r2SCAN+rVV10 run on Cl/Si₀.₅Ge₀.₅(100)-(2×1) at a coverage of one Cl on each dimer atom, etch step H(g) → H (on the site's neighbour Si), with the surface's Ge-Si parted (the first reaction of H• near the Ge-Si back bond of (*Si)2(*SiCl)GeCl), near the site: one Si that starts bonded to Si at 2.34, Ge at 2.39, Ge at 2.40 and Ge at 2.40 Å, 1.22 nm² cell (remark: one random arrangement of the alloy) finished: outward supercell dipole with surface-bound products minus that of the starting surface = -0.05 e Å
r2SCAN+rVV10 run on Ge(100)-(2×1), with one H on each dimer atom, etch step (*Ge)2(*GeH)Ge• + HCl(g) → (*Ge)2(*GeH)GeCl + H(g) (the dangling bond taking Cl from HCl), 1.28 nm² cell finished: dipole change Δμ per cell along the outward surface normal (TS minus starting surface) = -0.24 e Å, net charge on the reacting Ge atom at the transition state from Hirshfeld population analysis = 0.09 e, net charge on the reacting Cl atom at the transition state from Hirshfeld population analysis = -0.14 e, net charge on the reacting H atom at the transition state from Hirshfeld population analysis = -0.02 e, dipole moment change Δμ_z per cell (z pointing out of the surface, after minus before the step, any volatile product removed) = -0.20 e Å
r2SCAN+rVV10 run on α-cristobalite SiO2(101) with 4.9 OCH3 per nm², etch step (*O)3Si(OCH3) + H2O(g) → (*O)2Si(OCH3)(OH) + *OH (H2O breaking the Si-O back bond), 1.63 nm² cell finished: outward supercell dipole with surface-bound products minus that of the starting surface = 0.26 e Å
r2SCAN+rVV10 run on (0001)-oriented beta-Si₃N₄ with surface concentrations of 6.0 NH₂/nm2 and 6.0 NH/nm2, reaction Ta-N-H* + AlCl3 → Ta-N-AlCl2* + HCl (next cycle's ligand exchange; following N-H* + TaCl5 → N-TaCl4* + HCl and then N-TaCl4* + NH3 → N-TaCl3(NH2)* + HCl and then N-TaCl3(NH2)* + NH3 → N-TaCl2(NH2)2* + HCl and then N-TaCl2(NH2)2* + NH3 → N-TaCl(NH2)3* + HCl and then N-TaCl(NH2)3* + NH3 → N-Ta(NH2)4* + HCl; the grafted Ta is bonded to one NH of the surface), lateral cell size 1.50 nm² finished: change in slab dipole per cell along the outward normal from before to after the step, once any volatile product has left = -0.47 e Å
r2SCAN+rVV10 run on bare amorphous Al2O3, etch step ClF3(g) → ClF2 (on 1 Al and 1 O) + F (on 1 Al) (ClF3 breaking its Cl-F bond), 1.11 nm² cell (remark: a lower product lies off this path; one patch of a glass that a learned potential made) finished: outward supercell dipole with surface-bound products minus that of the starting surface = -0.01 e Å
r2SCAN+rVV10 run on slab of Si(110) whose top-layer atoms are each capped with one F, etch step (*Si)(*SiF)2SiF + H2O(g) → (*Si)(*SiF)2Si(OH) + HF(g) (H2O replacing F), 1.25 nm² slab model finished: dipole change Δμ per cell along the outward surface normal (TS minus starting surface) = 0.25 e Å, net charge on the reacting Si atom at the transition state from Hirshfeld population analysis = 0.17 e, net charge on the reacting F atom at the transition state from Hirshfeld population analysis = -0.22 e, net charge on the reacting O atom at the transition state from Hirshfeld population analysis = -0.14 e, net charge on the reacting H atom at the transition state from Hirshfeld population analysis = 0.14 e, dipole moment change Δμ_z per cell (z pointing out of the surface, after minus before the step, any volatile product removed) = 0.09 e Å
r2SCAN+rVV10 run on bare rutile GeO2(110), etch step NF3(g) → F (on 1 Ge) + NF2 (on 1 O) (NF3 breaking its N-F bond), 1.07 nm² cell (remark: sensitive to the slab's thickness) finished: outward supercell dipole with surface-bound products minus that of the starting surface = -0.15 e Å
r2SCAN+rVV10 run on diamond(100)-(2×1) with each dimer atom capped by one H, etch step (*C)2(*CH)CH + CF3(g) → (*C)2(*CH)C• + CHF3(g) (CF3• taking H), 1.01 nm² slab model finished: dipole change Δμ per cell along the outward surface normal (TS minus starting surface) = -0.34 e Å, dipole moment change Δμ_z per cell (z pointing out of the surface, after minus before the step, any volatile product removed) = -0.08 e Å